DFT results

* Nb2Rh3Ni3 (space group Pmmm): DFT (r2SCAN) a 3.792 Å, lattice parameter b 3.803 Å, cell parameter along the c axis 7.391 Å
* Zr$_2$InGa$_2$ (space group P4/mbm), Ge$_{Ga}$ defect, site fraction 1/12: DFT (r2SCAN) average DOS within approximately ±0.4 eV of the Fermi level 0.483 states/eV per atom